Computed values

Within r²SCAN shifted to the HSE06 gap, Ba5PuN4H2 in Amm2, orthorhombic is found to have a refractive index n$_a$ at 589 nm of 2.89, a refractive index for 589 nm light polarised parallel to the b-axis of 2.65 and a refractive index along the c axis at 589 nm of 2.76.

Within r²SCAN+rVV10 shifted to the HSE06 gap, C$_{24}$H$_{16}$N$_8$O$_{12}$ in P$\bar{1}$, triclinic is found to have a refractive index at 589 nm for light polarized at 48° to a of 1.48, a refractive index (589 nm, 11° from c) of 2.00 and a refractive index at 589 nm for light polarized at 43° to a of 2.14.

Na$_3$Cd$_2$NpS$_6$ (sodium cadmium neptunium sulfide) in C2/m, monoclinic was studied in r²SCAN shifted to the HSE06 gap, where its n(589 nm) nearly ⊥ ab equals 2.48, its refractive index at 589 nm for light polarized at 8° to a equals 2.92 and its refractive index for 589 nm light polarised parallel to the b-axis equals 3.22.

Within r²SCAN+rVV10 shifted to the HSE06 gap, Ba4SnI4 in C2/m is found to have a refractive index at 589 nm for light polarized at 57° to a of 1.82, a refractive index for 589 nm light polarised parallel to the b-axis of 1.89 and a refractive index (589 nm, 31° from c) of 2.23.